* LiTiPdAl in F-43m, no. 216: PET-OMAD-S (machine-learned potential) formation energy from the elements -0.56 eV/atom
* VHfMoC3 in P-3m1: HSE06 (remark: doubtful: it includes the strain energy of another functional's geometry) formation energy from the elements -0.44 eV/atom
* NbAuIn2 in P4/mmm, no. 123: r2SCAN+SOC formation energy from the elements -0.15 eV/atom
* Ta3Ru in Pm-3n, no. 223: LDA formation energy from the elements -0.24 eV/atom
* Ta2Al3Sn in Fmmm, no. 69: RPA@r2SCAN formation energy from the elements -0.01 eV/atom
* Ba2SnPbO6 in Fm-3m: SevenNet-l3i5 (machine-learned potential) formation energy from the elements -1.93 eV/atom
* TiCu2Ga in Fm-3m, no. 225: r2SCAN+SOC formation energy from the elements -0.27 eV/atom
* Mg2Y3Zn in P-3m1: r²SCAN formation energy from the elements -0.19 eV/atom
* TiB in I4_1/amd, no. 141: rSCAN (remark: doubtful: it includes the strain energy of another functional's geometry) formation energy from the elements -0.88 eV/atom; vs experiment: TiB (Pnma): formation enthalpy -158.8 kJ/mol (literature value)
* ordered Sr0.5Ca0.5Te in R-3m, no. 166: HSE06 (remark: doubtful: it includes the strain energy of another functional's geometry) formation energy from the elements -1.89 eV/atom
* CaYCu2Ga4 in Amm2, no. 38: PBEsol formation energy from the elements -0.49 eV/atom
* BaRu2Sb2 in I4/mmm, no. 139: r²SCAN formation energy from the elements -0.53 eV/atom
* WSi5C6 in C222: PBEsol formation energy from the elements 0.09 eV/atom
* NbTiCN in P-6m2, no. 187: r²SCAN formation energy from the elements -0.95 eV/atom
* ordered Ga0.6In0.4P0.8Sb0.2 in Cm, no. 8: HSE06 formation energy from the elements -0.36 eV/atom
* Mo3As2P in P-62c, no. 190: r2SCAN+rVV10 formation energy from the elements -0.41 eV/atom